First-principles data

PBE+D3(BJ) run on thortveitite-type Mg2As2O7 (space group C2/m), (110) surface, 15.3 Å film finished: calculated Eg = 3.1 eV